| formula | space group | case | method | result |
|---|---|---|---|---|
| In2NP | #160 | (11-20) face, 5.7 Å film | PBEsol | average nearest-neighbour interatomic distance 2.216 angstrom; slab thickness d between the centres of the outermost atoms 4.678 angstrom; smallest interatomic separation 2.074 angstrom |
| AuCu3-type YSn3 | - | (111) face, 13.4 Å film | r2SCAN | average nearest-neighbour interatomic distance 3.142 angstrom; slab thickness d between the centres of the outermost atoms 11.00 angstrom; smallest interatomic separation 3.097 angstrom |
| Hf4TiN5 | #139 | (110) face, 4.5 Å film | PBEsol | average nearest-neighbour interatomic distance 2.167 angstrom; slab thickness d between the centres of the outermost atoms 2.354 angstrom; smallest interatomic separation 2.111 angstrom |
| PtPb | #194 | (10-10) face, 11.4 Å film | PBE | average nearest-neighbour interatomic distance 2.802 angstrom; slab thickness d between the centres of the outermost atoms 9.910 angstrom; smallest interatomic separation 2.740 angstrom |
| Hf4ZnSi | #97 | (100) face, 13.2 Å film | PBE | average nearest-neighbour interatomic distance 2.725 angstrom; slab thickness d between the centres of the outermost atoms 11.53 angstrom; smallest interatomic separation 2.631 angstrom |
| tetragonal HfO2 | - | (100) face, 7.1 Å film | LDA | average nearest-neighbour interatomic distance 1.993 angstrom; slab thickness d between the centres of the outermost atoms 5.603 angstrom; smallest interatomic separation 1.977 angstrom |
| AgAl4 | C2/m | (100) surface, 4.1 Å film | PBEsol | average nearest-neighbour interatomic distance 2.687 angstrom; slab thickness d between the centres of the outermost atoms 2.423 angstrom; smallest interatomic separation 2.651 angstrom |
| β-TaNO | - | (001) face, 7.7 Å film | r2SCAN | average nearest-neighbour interatomic distance 1.944 angstrom; slab thickness d between the centres of the outermost atoms 7.297 angstrom; smallest interatomic separation 1.905 angstrom |
| MgCdCl4 | C2/m | sheet, 1 layer | PBE+D3(BJ) | average nearest-neighbour interatomic distance 2.542 angstrom; out-of-plane distance between the outermost atoms 2.890 angstrom; unit cell dimension a 3.716 angstrom; lattice parameter b 6.483 angstrom |
| Ga3AlN2P2 | #8 | (010) face, 7.0 Å film | r2SCAN | average nearest-neighbour interatomic distance 1.990 angstrom; slab thickness d between the centres of the outermost atoms 6.191 angstrom; smallest interatomic separation 1.794 angstrom |
| CdZnTe2 | I-42d | (110) surface, 8.9 Å film | PBEsol | average nearest-neighbour interatomic distance 2.645 angstrom; slab thickness d between the centres of the outermost atoms 7.340 angstrom; smallest interatomic separation 2.580 angstrom |
| Ru3Ga | #194 | (0001) face, 4.4 Å film | PBE | average nearest-neighbour interatomic distance 2.588 angstrom; slab thickness d between the centres of the outermost atoms 2.487 angstrom; smallest interatomic separation 2.539 angstrom |
| Hf3ZrSe5S3 | - | sheet | r2SCAN | average nearest-neighbour interatomic distance 2.596 angstrom; out-of-plane distance between the outermost atoms 3.211 angstrom; unit cell dimension a 3.729 angstrom; lattice parameter b 12.91 angstrom; mean nearest-neighbour (NN) distance of sulfur for a coordination number of 3 2.549 angstrom; mean nearest-neighbour (NN) distance of selenium for a coordination number of 3 2.676 angstrom |
| B1 CdSe | - | (001) face, 17.2 Å film | PBE | average nearest-neighbour interatomic distance 2.815 angstrom; slab thickness d between the centres of the outermost atoms 14.56 angstrom; smallest interatomic separation 2.769 angstrom |
| Al5P3As2 | Imm2 | (010) surface, 9.8 Å film | PBEsol | average nearest-neighbour interatomic distance 2.372 angstrom; slab thickness d between the centres of the outermost atoms 8.275 angstrom; smallest interatomic separation 2.334 angstrom |
| tetragonal WSi2 | I4/mmm | (110) surface, 20.4 Å film | PBEsol | average nearest-neighbour interatomic distance 2.557 angstrom; slab thickness d between the centres of the outermost atoms 18.19 angstrom; smallest interatomic separation 2.486 angstrom |